First-principles data

Task: estimate the r²SCAN on r²SCAN+rVV10 geometries result for a free-standing (-111) film of 5 cation layers cut from monoclinic (P21/c) Hf0.5Zr0.5O2 (Hf and Zr in alternate planes, at +1.5% biaxial strain, bare) (remark: not checked against measurements).
Answer: E_surf (mean of both faces, relative to the equally strained crystal) 1.3 J m⁻², energy above the unstrained bulk P21/c phase 367.3 meV per cation, E_rel of the parent bulk at equal strain (ref. unstrained bulk m-phase, P21/c) 12.5 meV per cation and magnitude of the vacuum potential step across the slab 0.01 eV